First-principles data

formula	symmetry	theory	result
RhCr₅	P4/mmm	r2SCAN meta-GGA	maximum magnetic moment on an individual atom 2.63 Bohr magnetons; μ0M 0.46 T; magnitude of the spin polarisation P at the Fermi energy 84 %
ZnZr	Pm3̄m	r2SCAN meta-GGA	formation energy of the most stable exchange antisite pair 2.24 eV
TaCu₃Se₃S	R3m	r2SCAN meta-GGA	formation energy of the most stable exchange antisite pair 3.34 eV
CaYBiSe4	P2/m	HSE06 hybrid DFT	computed band gap 1.68 eV